Simulation summary

the gas-phase reaction Si(OMe)3(StBu) → Si(OMe)3(SH) + Me2C=CH2 | PBE0-D3(BJ) (remark: not checked against measurements) | reaction enthalpy at 298 K 83.1 kJ/mol | reaction entropy at 298 K and 1 bar 195 J/(mol K)